Simulation summary

Calculations on wurtzite boron monophosphide with HSE06@PBE yield a theoretical band gap of 1.80 eV. Experimentally, BP (F-43m) has a band gap of 2.0 eV (298 K).
Calculations on Ge5C7 (Cm, monoclinic) with GFN1-xTB (tight binding) yield a theoretical band gap of 0.00 eV.
Calculations on Al4MoNb (F222, orthorhombic) (at p = 10 GPa) with DFT-PBEsol yield a theoretical band gap of 0.00 eV.
Calculations on Ni2ZnO4 (Imma, orthorhombic) with DFT-PBE yield a theoretical band gap of 0.00 eV.
With HSE06@PBE, we obtain for Rb2PbCdCl6 (P4/mmm) (at 3 GPa) a theoretical band gap of 1.46 eV.
Calculations on MoSeTe (P-3m1, trigonal) with DFT (LDA) yield a theoretical band gap of 0.30 eV.
With mBJ, we obtain for 15R-zinc(II) sulfide (R3m, rhombohedral) (uniaxial strain ∥ [11-20]: -3.6%, transverse dimensions constant) a theoretical band gap of 3.82 eV. In the lab, unstrained ZnS (phase not stated) shows a band gap of 3.66 eV (300 K).
With DFT (r2SCAN), we obtain for NiCoCaP2 (I-4m2, tetragonal) (at the lattice parameters of CaCoNiAs2) a theoretical band gap of 0.00 eV.
Calculations on a nanosheet of SnZrTe4 (+2% in-plane biaxial strain) with DFT-PBE yield a theoretical band gap of 0.00 eV.
With DFT-PBE, we obtain for Pb3P2O8 (C2, monoclinic) a theoretical band gap of 3.52 eV.
Calculations on GaB3P4 (P-43m, cubic) with GW (G₀W₀@PBE) yield a theoretical band gap of 1.05 eV.
With DFT (LDA), we obtain for CoSc3B2C2 (Imm2, orthorhombic) (+1% biaxial strain parallel to (010), zero out-of-plane strain) a theoretical band gap of 0.00 eV.